With ωB97M-V//r2SCAN+rVV10, we obtain for ClF3 adsorbed on Si(100)-(2×1), with one OH and one H on each dimer, and every OH on the same side of the row (coverage 0.85 per nm², reacted: split into Cl (on Si) and 3 × F (on Si), 3 Cl-F bonds opened) (remark: not checked against measurements; other products may be lower) a reactive adsorption energy from the gas (negative if exothermic) of -11.75 eV.